First-principles data

We ran HSE06 hybrid DFT on Cs2RbAsF6 (Fm-3m) and found that its calculated bandgap energy is 5.77 eV.
When Heusler Co2MnGa (Fm-3m) (+2% biaxial strain in the (111) plane, other dimensions held) is calculated with vdW-DF-cx, the DOS within ~0.2 eV of E_F is 0.645 states/eV per atom, the mean Fermi velocity ⟨v_F⟩ is 1.824 10⁵ m/s, the spin polarisation near the Fermi level is 64.91 % and the largest local magnetic moment (spin contribution) is 2.768 μB. As measured, unstrained Co2MnGa (L21, Fm-3m) has an ordered moment of 3 μB (for Mn).
We ran r2SCAN meta-GGA on Cu2YGaS4 (I-4) and found that its calculated bandgap energy is 1.71 eV.
When V3PdCu (I4mm) is calculated with MS-B86bl, the DOS within ~0.2 eV of E_F is 0.842 states/eV per atom.
We ran DFT (PBEsol) on rock-salt TiN (Fm-3m) (+1.2% (111) biaxial strain) and found that its calculated bandgap energy is 0.00 eV. In the lab, unstrained TiN (rock-salt (B1), Fm-3m) shows a band gap of 0 eV (a metal, no gap).
We ran DFT-LDA on WNi3In2 (P4/mmm) and found that its enthalpy of formation is -0.04 eV/atom.
When In7P6As (R3m) is calculated with PBEsol0, the calculated bandgap energy is 1.57 eV.
When Hf3Bi2 (R-3m) is calculated with OFR2, the enthalpy of formation is -0.14 eV/atom.